Calculated properties

r2SCAN shifted to the HSE06 gap + SOC predicts that Sr4Bi2S in Cmce has a refractive index n (λ → ∞) of 3.05, an ε∞ of 9.32, a n(589 nm) of 3.33, a double refraction at long wavelengths of 0.207, an optical birefringence at 589 nm of 0.208 and an optical absorption edge at 1 μm⁻¹ (direct transitions only) of 0.86 eV.
DFT-r2SCAN predicts that CaPd6Sn4 in P-6m2 has a formation energy from the elements of -0.61 eV per atom.
DFT-r2SCAN predicts that the Mössbauer signal from 193Ir nuclei in Y2IrCu in P4/mmm has an isomer shift (IS) at the Ir site relative to Ir metal of 1.84 mm/s.
DFT-r2SCAN predicts that ordered LaPt2Sb0.5As1.5 in P-4m2 has a real permittivity ε′ at 633 nm of 3.3 and an absorptive part ε2 of the complex permittivity for 633 nm light of 16.